* Hg3Th (P63/mmc, #194): r2SCAN mean atoms-in-molecules (AIM) charge on Th 1.82 e, mean atoms-in-molecules (AIM) charge on Hg -0.61 e
* BaBi4Cl2O6 (I4/mmm, #139): r2SCAN+rVV10 average Bader volume per Ba atom 23.1 Å3, average Bader volume per Bi atom 20.6 Å3, average Bader volume per O atom 13.8 Å3, average Bader volume per Cl atom 27.4 Å3
* Rb2CmF6 (P-62m, #189): r2SCAN hole effective mass in the ab plane 34 m_0, hole eff. mass (c direction) 9.9 m_0
* GeMnTa (P-62m, #189): r2SCAN d ln M/d ln V 1.53, bulk modulus 161 GPa
* BaZnS2 (Pnma): r2SCAN+rVV10 shear modulus 27.8 GPa, tensile modulus 71.5 GPa, ν 0.29, ρ 4.53 g cm⁻³, bulk modulus 54.1 GPa, universal anisotropy index (5G_V/G_R + K_V/K_R − 6) 0.96
* K3LaTe6Y2 (C2/m, #12): r2SCAN shifted to the HSE06 gap+SOC n_∞ 2.46, optical dielectric constant 6.04, 589 nm refractive index 2.76, long-wavelength birefringence 0.163, Δn at 589 nm 0.298, energy at which direct absorption first reaches 1 per micrometre 2.61 eV
* Ag3GeSe2S2 (C2): r2SCAN average Bader volume per Ag atom 22.3 Å3, average Bader volume per Ge atom 14.8 Å3, average Bader volume per Se atom 29.5 Å3, average Bader volume per S atom 25.4 Å3
* BaCu6Si2 (P4/mmm, #123): r2SCAN V_zz(Ba) -5.98 ×10²¹ V/m², asymmetry parameter of the electric field gradient at Ba 0.00, absolute value of the nuclear quadrupole coupling constant of barium 34.1 MHz, Ba NQR frequency ν_NQR (highest line) 17.1 MHz, V_zz(Si) 1.06 ×10²¹ V/m², asymmetry parameter of the electric field gradient at Si 0.00